Calculated properties

Task: estimate the r2SCAN result for Ag₃Pb intermetallic in Fm3̄m.
Answer: density 10.94 g/cm³, mean distance to the nearest neighbour 2.969 Å, lattice constant a 6.856 Å, mean distance from Pb to its 8 nearest neighbours 2.969 Å and mean distance from Ag to its 8 nearest neighbours 2.969 Å

Q: What does PBEsol give for BaSrTiSnO₆ in I4̄?
A: The density is 6.263 g/cm³, the mean distance to the nearest neighbour is 2.123 Å, the lattice constant a is 5.666 Å, the lattice constant c is 8.054 Å, the mean distance from Sr to its 12 nearest neighbours is 2.839 Å and the mean distance from Ba to its 12 nearest neighbours is 2.841 Å.

Task: estimate the PBE+D3(BJ) result for titanic chloride (TiCl₄) in P2/c.
Answer: density 2.507 g/cm³, mean distance to the nearest neighbour 2.256 Å, lattice constant a 6.136 Å, lattice constant b 7.258 Å, lattice constant c 5.921 Å and β of the conventional cell 107.7 °
Measurements on TiCl4 (P21/c) find a density of 2.06 g/cm³ (solid).

Q: What does PBEsol give for SnGeSi₆O₁₆ in C2?
A: The density is 2.766 g/cm³, the mean distance to the nearest neighbour is 1.642 Å, the lattice constant a is 15.96 Å, the lattice constant b is 7.187 Å, the lattice constant c is 7.204 Å and the β of the conventional cell is 116.5 °.

Task: estimate the PBEsol result for TaWTe4 in Pmn21.
Answer: density 9.668 g/cm³, mean distance to the nearest neighbour 2.750 Å, lattice constant a 3.494 Å, lattice constant b 6.438 Å, lattice constant c 13.37 Å and mean distance from Ta to its 8 nearest neighbours 2.821 Å

Task: estimate the PBEsol result for HfWVIrO₈ in Pmmm.
Answer: density 9.114 g/cm³, mean distance to the nearest neighbour 1.965 Å, lattice constant a 3.135 Å, lattice constant b 6.527 Å, lattice constant c 6.532 Å and mean distance from V to its 6 nearest neighbours 2.021 Å

Q: What does r2SCAN give for SnPbSi2CGe3 in Pm?
A: The density is 5.724 g/cm³, the mean distance to the nearest neighbour is 2.240 Å, the lattice constant a is 6.891 Å, the lattice constant b is 3.933 Å, the lattice constant c is 6.943 Å and the β of the conventional cell is 109.4 °.

Task: estimate the PBEsol result for Na₆Mn₂C₂AsPO₁₄ in Pm.
Answer: density 3.131 g/cm³, mean distance to the nearest neighbour 1.725 Å, lattice constant a 5.156 Å, lattice constant b 6.830 Å, lattice constant c 9.062 Å and β of the conventional cell 90.35 °

Q: What does PBEsol give for Si₂GeN₄ in Imma?
A: The density is 4.922 g/cm³, the mean distance to the nearest neighbour is 1.831 Å, the lattice constant a is 5.598 Å, the lattice constant b is 5.617 Å, the lattice constant c is 7.932 Å and the mean distance from Ge to its 4 nearest neighbours is 1.963 Å.

Task: estimate the PBEsol result for Cs₄NaAgTa₂S₈ in F222.
Answer: density 4.057 g/cm³, mean distance to the nearest neighbour 2.639 Å, lattice constant a 6.167 Å, lattice constant b 14.04 Å, lattice constant c 24.21 Å and mean distance from Ag to its 4 nearest neighbours 2.565 Å

Q: What does PBEsol give for Hf₂MoWO₁₀ (hafnium molybdenum tungsten oxide) in Cm?
A: The density is 6.993 g/cm³, the mean distance to the nearest neighbour is 1.882 Å, the lattice constant a is 7.804 Å, the lattice constant b is 7.543 Å, the lattice constant c is 7.072 Å and the β of the conventional cell is 114.6 °.

Q: What does PBEsol give for SnC3Si8 in Cm?
A: The density is 3.389 g/cm³, the mean distance to the nearest neighbour is 1.939 Å, the lattice constant a is 6.090 Å, the lattice constant b is 10.51 Å, the lattice constant c is 6.138 Å and the β of the conventional cell is 108.9 °.

Task: estimate the PBEsol result for Ba₂TiNbO₆ (barium titanium niobium oxide) in Fm3̄m.
Answer: density 6.491 g/cm³, mean distance to the nearest neighbour 2.180 Å, lattice constant a 8.059 Å and mean distance from Ba to its 12 nearest neighbours 2.849 Å

Task: estimate the PBEsol result for Cs2CdS2O6 in R-3m.
Answer: density 4.669 g/cm³, mean distance to the nearest neighbour 1.898 Å, lattice constant a 5.634 Å and mean distance from S to its 3 nearest neighbours 1.548 Å

Task: estimate the PBE+D3(BJ) result for SbI3Cl7F in P1.
Answer: density 3.399 g/cm³, mean distance to the nearest neighbour 2.368 Å, lattice constant a 7.014 Å, lattice constant b 7.146 Å, lattice constant c 7.634 Å and mean distance from Cl to its nearest neighbour 2.408 Å

Q: What does PBEsol give for InGaN2 in P-4m2?
A: The density is 6.627 g/cm³, the mean distance to the nearest neighbour is 2.014 Å, the mean distance from In to its 4 nearest neighbours is 2.140 Å and the mean distance from Ga to its 4 nearest neighbours is 1.972 Å.

Q: What does r2SCAN give for AlGaP₂ (aluminum gallium phosphide) in Cm?
A: The density is 3.173 g/cm³, the mean distance to the nearest neighbour is 2.299 Å, the lattice constant a is 13.11 Å, the lattice constant b is 3.853 Å, the lattice constant c is 10.99 Å and the β of the conventional cell is 116.2 °.

Q: What does PBEsol give for Si₂GeO₆ in C2?
A: The density is 3.170 g/cm³, the mean distance to the nearest neighbour is 1.639 Å, the lattice constant a is 8.665 Å, the lattice constant b is 4.932 Å, the lattice constant c is 5.511 Å and the β of the conventional cell is 90.65 °.

Q: What does r2SCAN give for HfZrC₂ (hafnium zirconium carbide) in P4/mmm?
A: The density is 9.542 g/cm³, the mean distance to the nearest neighbour is 2.338 Å, the mean distance from Hf to its 6 nearest neighbours is 2.338 Å and the mean distance from Zr to its 6 nearest neighbours is 2.338 Å.

Task: estimate the PBEsol result for LuInO3 in R-3.
Answer: density 8.522 g/cm³, mean distance to the nearest neighbour 2.149 Å, lattice constant a 5.577 Å, lattice constant c 14.66 Å and mean distance from In to its 3 nearest neighbours 2.144 Å
When LuInO3 (P63cm) is measured, the density is 8.3 g/cm³.

Task: estimate the PBEsol result for Al₆As₂PSb₃ in Cm.
Answer: density 3.834 g/cm³, mean distance to the nearest neighbour 2.480 Å, lattice constant a 7.205 Å, lattice constant b 12.48 Å, lattice constant c 7.230 Å and β of the conventional cell 109.4 °

Q: What does PBE give for Ni₃PtPd₂Au₂ intermetallic in Fmm2?
A: The density is 13.92 g/cm³, the mean distance to the nearest neighbour is 2.652 Å, the lattice constant a is 5.500 Å, the lattice constant b is 8.929 Å, the lattice constant c is 9.504 Å and the mean distance from Pt to its 12 nearest neighbours is 2.761 Å.

Q: What does PBEsol give for zirconium orthogermanate (ZrGeO₄) in P2₁/c?
A: The density is 6.189 g/cm³, the mean distance to the nearest neighbour is 1.900 Å, the lattice constant a is 4.979 Å, the lattice constant b is 4.911 Å, the lattice constant c is 5.050 Å and the β of the conventional cell is 98.01 °.

Q: What does r2SCAN give for CsRbPtCl₆ (cesium rubidium platinum chloride) in F4̄3m?
A: The density is 3.950 g/cm³, the mean distance to the nearest neighbour is 2.619 Å, the mean distance from Cs to its 12 nearest neighbours is 3.603 Å and the mean distance from Rb to its 12 nearest neighbours is 3.603 Å.